Computed values

1. W (#229), ordered As-for-W substitution (1 per 16 W sites), W15As cell in Pm-3m, no net charge, uniaxial-stress tension in [100], other stress components zero: DFT-r2SCAN transverse strain along [010] at 14.2% tensile strain -4.5 %, transverse strain along [010] at 15% tensile strain -4.8 %, transverse strain along [010] at 16.2% tensile strain -5.3 %, transverse strain along [010] at 17.5% tensile strain -5.8 %
2. cubic ZnS (#216), tensile axis ∥ [110], all other σij = 0: DFT-r2SCAN ε_trans (⊥ load, ⊥ [001]) at ε_axial = +15% 1.1 %, ε_trans (⊥ load, ⊥ [001]) at ε_axial = +17.5% 1.3 %, ε_trans (⊥ load, ⊥ [001]) at ε_axial = +20% 1.5 %, ε_trans (⊥ load, ⊥ [001]) at ε_axial = +22.5% 1.6 %, ε_trans (⊥ load, ⊥ [001]) at ε_axial = +25% 1.6 %, ε_trans (⊥ load, ⊥ [001]) at ε_axial = +27.5% 1.6 %
3. cubic CoAl (#221), under uniaxial compression along [110], all other stress components relaxed: DFT-r2SCAN (remark: run without spin, though a magnetic state lies lower at the highest stress) transverse strain ε⊥ orthogonal to [001] and the load under an applied compressive strain of 12% 0.3 %, transverse strain ε⊥ orthogonal to [001] and the load under an applied compressive strain of 13% 0.3 %, transverse strain ε⊥ orthogonal to [001] and the load under an applied compressive strain of 14% 0.4 %
4. WSe2 (P63/mmc), 2H polytype, in tension along [10-10], other stresses relaxed: r2SCAN+rVV10 transverse strain along [-12-10] at 15% tensile strain -2.5 %, transverse strain along [-12-10] at 17.5% tensile strain -2.9 %, transverse strain along [-12-10] at 20% tensile strain -3.3 %, transverse strain along [-12-10] at 22.5% tensile strain -3.6 %, transverse strain along [-12-10] at 25% tensile strain -4.1 %, transverse strain along [-12-10] at 27.5% tensile strain -4.3 %
5. hexagonal CdS (#186), wurtzite-type, stretched along [2-1-10] with transverse and shear stresses relaxed to zero: DFT-r2SCAN ε_trans (⊥ load, ⊥ [0001]) at ε_axial = +1% -0.5 %, ε_trans (⊥ load, ⊥ [0001]) at ε_axial = +2.5% -1.2 %, ε_trans (⊥ load, ⊥ [0001]) at ε_axial = +5% -2.5 %, ε_trans (⊥ load, ⊥ [0001]) at ε_axial = +7.5% -4.0 %, ε_trans (⊥ load, ⊥ [0001]) at ε_axial = +10% -5.5 %, ε_trans (⊥ load, ⊥ [0001]) at ε_axial = +12.5% -7.1 %
6. InAs (F-43m), in compression along [100], other stresses relaxed: DFT-r2SCAN [010] lateral strain at a longitudinal compressive strain of 12% 4.8 %, [010] lateral strain at a longitudinal compressive strain of 14% 5.6 %, [010] lateral strain at a longitudinal compressive strain of 16% 6.5 %, [010] lateral strain at a longitudinal compressive strain of 18% 7.4 %, [010] lateral strain at a longitudinal compressive strain of 20% 8.3 %, [010] lateral strain at a longitudinal compressive strain of 22% 9.2 %
7. cubic BAs (#216), tensile axis ∥ [210], all other σij = 0: DFT-r2SCAN transverse strain along [001] at 15% tensile strain -3.1 %, transverse strain along [001] at 17.5% tensile strain -3.7 %, transverse strain along [001] at 20% tensile strain -4.6 %, transverse strain along [001] at 22.5% tensile strain -5.4 %, transverse strain along [001] at 25% tensile strain -6.3 %, transverse strain along [001] at 27.5% tensile strain -7.6 %
8. cubic KTaO3 (#221), cubic perovskite, uniaxial tension along [111], lateral stresses relaxed: DFT-r2SCAN (remark: run without spin, though a magnetic state lies lower at the highest stress; past the first instability in r2SCAN) ε_trans (⊥ load, ⊥ [1-10]) at ε_axial = +30% -5.7 %, ε_trans (⊥ load, ⊥ [1-10]) at ε_axial = +32.5% -5.9 %, ε_trans (⊥ load, ⊥ [1-10]) at ε_axial = +35% -6.0 %, ε_trans (⊥ load, ⊥ [1-10]) at ε_axial = +37.5% -6.2 %, ε_trans (⊥ load, ⊥ [1-10]) at ε_axial = +40% -6.3 %, ε_trans (⊥ load, ⊥ [1-10]) at ε_axial = +42.5% -6.3 %